DFT results

| formula | space group | method | result |
|---|---|---|---|
| ScRu3Ga2 | Cmmm | r²SCAN | volume-normalized absorption cross section of a small nanosphere in water (400–700 nm) 12 μm²/μm³; volume-normalized absorption cross section of a small nanosphere in water (700–1350 nm) 7.4 μm²/μm³ |
| Sr2Pt4Al3Sn | P-4m2, No. 115 | r²SCAN | minimum Pt–Al interatomic distance 2.50 Å; minimum Pt–Sn interatomic distance 2.65 Å; minimum Sr–Pt interatomic distance 3.31 Å |
| CuFeAtO6 | P42nm, No. 102 | r²SCAN+U | ρ × λ (worst axis) 156 ×10⁻¹⁶ Ω m² |
| Bi3ZrNbO9 | P21, No. 4 | r²SCAN | elastic stiffness C46 -1.8 GPa |
| Cs2NaC6N9 | P63/m, No. 176 | r²SCAN | EFG Vzz (Cs) 1.52 ×10²¹ V/m²; asymmetry parameter of the electric field gradient at Cs 0.00; magnitude of CQ(Cs) 0.126 MHz; frequency of the uppermost Cs NQR line 0.027 MHz; EFG Vzz (Na) 0.00 ×10²¹ V/m²; EFG Vzz (C) -2.86 ×10²¹ V/m² |
| Cr3MnIr12 | P4/mmm, No. 123 | r²SCAN | enthalpy of formation -0.25 eV per atom |
| Mn3IrTe8 | R-3m, No. 166 | r²SCAN+rVV10 | enthalpy of formation -0.35 eV per atom |
| C21H14INO2S | P-1 | r²SCAN+rVV10 | Bader volume averaged over C sites 10.8 Å^3; Bader volume averaged over H sites 6.5 Å^3; Bader volume averaged over O sites 19.6 Å^3; Bader volume averaged over N sites 17.0 Å^3; Bader volume averaged over S sites 6.0 Å^3; Bader volume averaged over I sites 45.4 Å^3 |